First-principles data

Ag2Se (Pnma, orthorhombic), (100) surface, film thickness 10.5 Å by HSE06 hybrid DFT (remark: doubtful: the cells may differ in a second way, such as a distortion that only some of them made, so their differences needn't come from the stated change) -> E_vac − E_CBM 4.64 eV